N12 run on monoclinic ScPb2BiO6 (P2_1/c), (010)-oriented surface, 11.7 Å film finished: electron affinity = 4.4 eV
PBEsol run on RbMoPO5Cl (P4/nmm), (100) surface, 6.5 Å film finished: electron affinity = 3.7 eV